HfCl4 adsorbed on fluorinated monoclinic ZrO2(-111), with 18.0 F per nm² (coverage 0.75 per nm², intact) was studied in r2SCAN+rVV10 (remark: the surface is metastable, as it has a lower form; a bond of the surface opens), where its shortest bond from adsorbate Cl to surface Zr equals 2.58 Å, its shortest bond from adsorbate Hf to surface F equals 2.15 Å and its largest change in Hf-Cl bond length on adsorption equals 0.373 Å.